r2SCAN+rVV10 gives Ag5AlTe4 (P1) a net spin moment of 0.00 μB per atom.